In2AlN3 in Cmc21, at a pressure of 5 GPa by PBE -> cell parameter a 3.364 Å, lattice constant b 17.73 Å, c 5.452 Å, ρ_calc 6.102 g/cm^3, average nearest-neighbor distance 2.018 Å, shortest In–neighbor distance in the first coordination shell 2.121 Å
D023-ZrGa3 in I4/mmm by r²SCAN -> mean density of states in a window of roughly ±0.2 eV centred on EF 0.218 states/eV per atom, melting temperature 1477 K
ordered SrZr0.5Ti0.5O3 in P4mm, at the lattice parameters of Ba2ZrTiO6 by HSE06 -> calculated lowest direct band-gap energy E_dir 4.114 eV
WZ gallium(III) arsenide, under biaxial strain of -2% in the (10-10) plane by GW (G0W0@PBE) -> calculated band gap 1.09 eV [observed: unstrained GaAs (cubic, F-43m): band gap = 1.42 eV (direct)]
Na4SrSe2F2 in P4/mmm by PBE+D3(BJ) -> E_f -1.76 eV atom⁻¹
Mo2Al3 in I4/mmm by PET-MAD-S 1.6 (machine-learned potential) -> Hill shear modulus 67.44 GPa, Young's modulus E in the Hill approximation 174.6 GPa, C11 178.9 GPa, C12 137.2 GPa, C13 85.36 GPa, C33 314.9 GPa
CaBAs in C2/m, -3.6% biaxial strain in the (001) plane by LDA -> mean density of states in a window of roughly ±0.2 eV centred on EF 0.659 states/eV per atom
ordered PtGe0.5Si0.5 in Pmc21, at the lattice parameters of Ni2GeSi by PBEsol -> calculated band gap 0.00 eV
Ga3Al4P2As5 in Cm, biaxially strained by -3% in the (010) plane, cell otherwise fixed by PBEsol -> electron band mass 0.32 m_0
AuHgSn8 in C222 by r²SCAN (remark: doubtful) -> D(EF) 0.308 states/eV per atom
Zr3Ta3Mo2Si4 in Amm2 by PBEsol -> mean density of states in a window of roughly ±0.4 eV centred on EF 0.643 states/eV per atom
RuIrGeSi in P4mm by SevenNet-l3i5 (machine-learned potential) (remark: without LO-TO splitting) -> highest-frequency Γ mode without LO–TO splitting 330 cm⁻¹